When the removal of one surface atom as CCl4(g) on Cl-adsorbed diamond(100) (θ = 7.9 Cl/nm², clean starting surface: 2×1, symmetric dimers) (1.01 nm² slab cell) is calculated with r2SCAN+rVV10 (remark: not checked against measurements; an upper bound; r2SCAN+rVV10's magnetism here may be an artefact), the energy cost of removal at the easiest site found, with any ligands abstracted from the surface is 9.76 eV. When the removal of one surface atom as H2O(g) on initially clean α-MoO3(010) surface after adsorption of 3.1 HCl molecules per nm² (1.29 nm² slab cell) is calculated with rev-vdW-DF2//r2SCAN+rVV10 (remark: not checked against measurements; a rebuilt layer, which a real surface needn't reach; an upper bound; the slab may be too thin), the energy cost of removal at the easiest site found, with any ligands abstracted from the surface is 1.04 eV. When the removal of one surface atom as NF3(g) on initially clean ZrN(100) after adsorption of 7.2 F atoms per nm² (0.84 nm² slab cell) is calculated with r2SCAN+rVV10 (remark: not checked against measurements; an upper bound), the energy cost of removal at the easiest site found, with any ligands abstracted from the surface is 16.22 eV. We ran r2SCAN+rVV10 on the removal of one surface atom as NiO(g) on initially bare NiAl(110), after adsorbing 8.7 O per nm² (0.92 nm² cell) (remark: not checked against measurements; a rebuilt layer, which a real surface needn't reach; an upper bound) and found that its energy cost of removal at the easiest site found, with any ligands abstracted from the surface is 9.24 eV. We ran r2SCAN+rVV10 on the removal of one surface atom as GeI2(g) on initially bare Ge(100), with buckled dimers (p(2×2)), after adsorbing 4.7 I per nm² (1.28 nm² cell) (remark: not checked against measurements; an upper bound) and found that its energy cost of removal at the easiest site found, with any ligands abstracted from the surface is 3.86 eV.